Simulation summary

ytterbium nickel silicide YbNi2Si2 (space group I4/mmm), (100) face, slab thickness = 3.9 Å
functional: DFT (PBEsol)
calculated band gap: 0.00 eV

Nb-V-In compound NbV4In (space group F-43m), neutral niobium-site vacancy, 24-atom supercell, elemental reference states
functional: DFT (r2SCAN)
defect formation energy: 3.31 eV

LaCo2 (space group P6/mmm)
functional: AM05
net moment: 0.43 μB per atom

HgInPSe(11-20) surface (space group R3m), slab thickness = 12.6 Å
functional: WC
ionization potential: 5.19 eV

rubidium indium bismuth hydride RbInBiH (space group R3m)
functional: DFT (LDA)
calculated gap between filled and empty levels: 0.000 eV

Sc-Hf-Ir-Co compound ScHfIrCo (space group F-43m), (110) face, slab thickness = 4.5 Å
functional: hybrid DFT (HSE06)
remark: doubtful: it includes the strain energy of another functional's geometry
surface energy: 2.02 J/m²

Ca2MgAsSb (space group Cmc21)
functional: PET-OMat-S (machine-learned potential)
remark: without LO-TO splitting
top optical phonon: 269 cm⁻¹

potassium barium uranium oxide K4BaU3O12 (space group Im-3m), plutonium-on-uranium substitution, 1 out of 6
functional: PBEsol+SOC
remark: doubtful: the moment doesn't fit the electron count, so bands are partly filled on this k-mesh
net spin moment of the cell: 1.547 μB
largest spin moment on one atom: 1.830 μB
largest orbital moment on one atom, in size: 0.066 μB